Calculated properties

AgAu (Pmmn, orthorhombic) by r2SCAN => energy of formation -0.05 eV per atom [measured: Ag0.5Au0.5 (alloy, Fm-3m): formation enthalpy = -0.95 kcal/mol, or -0.0412 eV/atom (solid solution)]